Computed values

K3AgCo2Br8 in P-3m1, no. 164
functional: r²SCAN+U+rVV10
electron effective mass: 9.10 mₑ